Computed values

According to r2SCAN+rVV10, the reaction [C5HF6O2]* + Mo(CO)6 → [C5HF6O2]Mo(CO)5* + CO at a full inhibitor layer of hexafluoroacetylacetone (enol) (bound by Hhfac + OH* → C5HO2F6* + H2O; 2.7 per nm²) on amorphous Al<sub>2</sub>O<sub>3</sub> film surface with an areal OH density of 7.2/nm² (slab cell with a surface area of 1.11 nm²) (remark: not checked against measurements; from a constrained structure, not a true saddle; one patch of a glass that a learned potential made; the slab has a lower form) has a ΔE<sub>TS</sub> (vs. separated reactants) of 1.39 eV and an activation energy E<sub>a</sub> referenced to the adsorbed state of 1.94 eV. According to rev-vdW-DF2//r2SCAN+rVV10, the reaction Hf(NMe2)4 → C8H23HfN4* + H* (by C-H scission; Hf(NMe2)4 = tetrakis(dimethylamido)hafnium) at a full inhibitor layer of trimethylamine (bound by NMe3 → C3H8N* + ½ H2; 3.2 per nm²), less one molecule per cell, on bare Ru(0001) (1.57 nm² cell) (remark: not checked against measurements) has a ΔE<sub>TS</sub> (vs. separated reactants) of -0.08 eV, an activation energy E<sub>a</sub> referenced to the adsorbed state of 0.79 eV, an E<sub>TS</sub>(inhibited) − E<sub>TS</sub>(uninhibited), each at its best site of 2.76 eV and an energy of the adsorbed products relative to the separated reactants of -0.73 eV.